Computed values

[r2SCAN] zircon (ZrSiO4), N(O) center, net spin 0 μB at charge +1 and 1 μB at charge 0 (remark: one charge is never the lowest (negative U); the same atoms are lower as another defect; the spin is unsure; a lower electronic state was found; the carrier changes its orbital on the way; one vibration describes it poorly; such barriers missed their lab check, and real ones can be far lower): height of the crossing point above the initial-state minimum in the configuration coordinate diagram, hole capture at q = 0 = 0.58 eV
[r2SCAN+rVV10] α-cristobalite SiO2(101) with 4.9 single silanols per nm², band of the bend of OH bonded to Si (mixed with the Si-O stretch of OH bonded to Si; motion of the slab's own bonds; the higher in wavenumber of 2 such; 2 modes per cell) at the reacting site before the step Al-O-H* + HfCl4 → Al-O-HfCl3* + HCl (earlier: AlMe3 monomer binds at O-H and loses Me as CH4, then H2O replaces the grafted group's Me with OH, releasing CH4 (twice)), 1.6 nm² cell (remark: such values missed their lab check in r2SCAN+rVV10): intensity-weighted band center in the harmonic approximation = 967 1/cm, harmonic frequency with H replaced by D = 867 1/cm
[PBEsol ΔSCF on r2SCAN+rVV10 geometries] (10-10)-oriented GaN whose outermost Ga atoms each carry one NH2 and whose outermost N atoms each carry one H, N atom (in H3N2; bonded to 2 H and N; accepting an H bond from N, donating an H bond to N) of the adsorbed product of the step NH2* + N2H4 → NHNH2* + NH3, coverage 1.01 per nm² (remark: not checked against measurements; the product may have lower forms): N 1s XPS chemical shift referenced to the N atom bonded to N and 2 H in the free N2H4 molecule = -2.19 eV
[HISS] single Si vacancy in the near-interface region of Si3N4 on (001)-oriented Si, 9.3 Å into the Si from interface 1, at a site bonded to 4 Si (remark: one site in one model; a nearby site is lower; a lower state of another sort isn't counted; the same calculation in HSE06 missed its lab check): defect level (+1/0) above EV of silicon = 0.61 eV
[HSE06 on r2SCAN geometries] amorphous In-Ga-Zn oxide (In:Ga:Zn = 3:1:2), O atom (bonded to 2 In and 1 Ga; 3.63 Å from the defect) at interstitial H (charge -1; as a hydroxyl; nearest metals In at 2.5 Å, In at 2.6 Å, Zn at 2.6 Å, Zn at 2.7 Å and Zn at 2.7 Å) (remark: such values missed their lab check; a learned potential made the glass; metals trap two of the electrons, and in HSE06 such forms are almost never as stable as charge +1; includes a lasting rearrangement of the glass): oxygen-17 quadrupolar coupling C_Q = 5.25 MHz
[HSE06] o-hafnium(IV) oxide (Pca21), Zr(Hf) center, charge -1, spin 1/2, about C1 symmetry, nucleus: Hf with 7 O at 2.06 to 2.22 Å, 3.51 Å from the atom with the most spin (remark: the electron may be partly the host's own): Voronoi spin population of the atom = 0.014 electrons, spin-up minus spin-down s occupation in the atom's PAW sphere = 0.001 electrons, atomic d spin population ρd (PAW sphere) = 0.013 electrons
[rev-vdW-DF2] HBr adsorbate on the clean (0001) surface of rhenium, coverage 0.95 per nm², intact (remark: at best metastable, as a reacted form is lower in r2SCAN+rVV10): shortest interfacial Br-Re bond, adsorbate Br to substrate Re = 2.77 Å
[RPBE on r2SCAN geometries] hexagonal MoP (molybdenum monophosphide) (P-6m2), Pt diffusion by exchange with a vacancy, on Mo's site, paired with a vacancy of Mo (remark: not checked against measurements; a structure wasn't relaxed in its final electronic state): solute–vacancy binding energy (positive = attractive) = 0.26 eV